amorphous SiO₂ with 4.1×10¹⁴ OH/cm², MoCl5 adsorbed on a full inhibitor layer of tris(dimethylamino)(methyl)silane (bound by SiMe(NMe2)3 + H* → SiC5H15N2* + C2H7N; 1.4 per nm²), less one molecule per cell,, surface cell area 1.45 nm² by HSE06-D3(BJ)//r²SCAN+rVV10 (remark: not checked against measurements; one patch of a glass that a learned potential made; the slab has a lower form) → molecular ΔE_ads (negative for binding) -1.32 eV
bare Mo(110), MoOCl4 adsorbed on a full inhibitor layer of acetic acid (bound by AcOH → C2H3O* + O* + ½ H2; 3.9 per nm²), 1.54 nm² cell by optB88-vdW//r²SCAN+rVV10 (remark: not checked against measurements) → molecular ΔE_ads (negative for binding) -1.81 eV
Cu₂O(100) slab with 5.6 bridge-bonded OH per nm² (native Cu oxide model), MoCl5 adsorbed on a full inhibitor layer of butylphosphonic acid (bound by BuPO3H2 + OH* → PC4H10O3* + H2O; 5.6 per nm²), surface cell area 1.43 nm² by optB88-vdW//r²SCAN+rVV10 (remark: not checked against measurements; the adsorbed precursor is ionized, so this holds only at about one per cell) → molecular ΔE_ads (negative for binding) -0.88 eV
clean W(110) surface, methoxo(methyl)bis(methylcyclopentadienyl)hafnium adsorbed on a full inhibitor layer of 3-hexyne (bound by hexyne → C6H9* + ½ H2; 3.4 per nm²), less one molecule per cell,, surface cell area 1.48 nm² by optB88-vdW//r²SCAN+rVV10 (remark: not checked against measurements) → molecular ΔE_ads (negative for binding) -1.16 eV
amorphous Al₂O₃ with 7.2×10¹⁴ OH/cm², (cyclopentadienyl)trimethoxohafnium adsorbed, surface cell area 1.11 nm² by rev-vdW-DF2//r²SCAN+rVV10 (remark: not checked against measurements; one patch of a glass that a learned potential made; the slab has a lower form) → molecular ΔE_ads (negative for binding) -1.63 eV
amorphous HfO₂ with 6.7×10¹⁴ OH/cm², tetrakis(dimethylamido)hafnium adsorbed on a full inhibitor layer of pyrrole (bound by pyrrole + OH* → C4H4N* + H2O; 3.3 per nm²), surface cell area 1.19 nm² by ωB97M-V//r²SCAN+rVV10 (remark: not checked against measurements; one patch of a glass that a learned potential made) → molecular ΔE_ads (negative for binding) -1.13 eV
hydroxylated monoclinic ZrO2(-111), with 4.5 bridging OH per nm², MoCl5 adsorbed on a full inhibitor layer of aniline (bound by aniline + OH* → C6H6N* + H2O; 2.3 per nm²), less one molecule per cell,, 1.33 nm² cell by r²SCAN+rVV10 (remark: not checked against measurements; includes a rearrangement of the surface) → molecular ΔE_ads (negative for binding) -2.70 eV
amorphous Si₃N₄ with 4.3×10¹⁴ cm⁻² NH₂ and 4.3×10¹⁴ cm⁻² NH, tetrakis(dimethylamido)hafnium adsorbed on a full inhibitor layer of 2,2,6,6-tetramethyl-3,5-heptanedione (enol) (bound by Hthd + NH2* → C11H19O2* + NH3; 1.7 per nm²), less one molecule per cell,, surface cell area 1.16 nm² by HSE06-D3(BJ)//r²SCAN+rVV10 (remark: not checked against measurements; one patch of a glass that a learned potential made; the reference layer relaxed to a lower form; the slab has a lower form) → molecular ΔE_ads (negative for binding) -1.13 eV
F/TiN(111) (1 ML, adsorbed at the next-layer N sites), tricarbonyl(trimethylenemethane)ruthenium adsorbed, surface cell area 0.93 nm² by optB88-vdW//r²SCAN+rVV10 (remark: not checked against measurements) → molecular ΔE_ads (negative for binding) -0.50 eV
clean Ru(0001) surface, tricarbonyl(trimethylenemethane)ruthenium adsorbed on a full inhibitor layer of benzotriazole (bound by benzotriazole → C6H5N3*; 1.9 per nm²), surface cell area 1.57 nm² by r²SCAN+rVV10 (remark: not checked against measurements) → molecular ΔE_ads (negative for binding) -0.83 eV
clean Cu(111) surface, tetrakis(dimethylamido)hafnium adsorbed on a full inhibitor layer of methanethiol (bound by MeSH → CH3S* + ½ H2; 6.1 per nm²), less one molecule per cell,, surface cell area 1.48 nm² by rev-vdW-DF2//r²SCAN+rVV10 (remark: not checked against measurements; the inhibitors move aside, over an unknown barrier) → molecular ΔE_ads (negative for binding) -0.33 eV